With r²SCAN+rVV10, we obtain for the reaction Sr-O + H2 → Sr-H + H-O of one molecule with one Sr-O bond in vitreous SrTiO₃ (site picked for a low product: 2.47 Å bond, attacked Sr coordinated by 8 O, leaving O coordinated by 1 Ti and 2 Sr at 102°, 117° to the bond) (remark: a learned potential made the glass; other bonds change too; reducing the cations instead may be far more favourable; the attacked bond doesn't fully break; a higher saddle may lie on the way) a zero-point correction to the transition-state energy (relative to the free gas and the empty glass) of 0.10 eV.